| Crystal | Symmetry | Functional | Magnetic moment per atom [μB/atom] |
|---|---|---|---|
| CaPbTe2 | R-3m | r2SCAN+rVV10 | 0.0 |
| BaMg3Ga2 | C2/m | MS2 | 0.0 |